DFT results

compound & symmetry & case & functional & remark & threshold defect concentration (lowering the lattice thermal conductivity at 300 K by 10%) [cm⁻³] & threshold defect concentration (lowering the lattice thermal conductivity at 300 K by 50%) [cm⁻³] \\
\hline
4H-SiC & P63mc & O on C's site, 4H polytype, hexagonal (h) C site, charge +1, 1 unpaired electron, no free-carrier scattering, averaged over directions & PBEsol (partly with r²SCAN force constants) + T-matrix and Boltzmann transport & the same calculation in r2SCAN missed its lab check on dopants that give free carriers; the defect's scattering is probably a little low; leaves out scattering by the defect's spin or reorientation; from a small supercell, whose images affect the defect strongly & 3.3e+18 & 6.1e+19 \\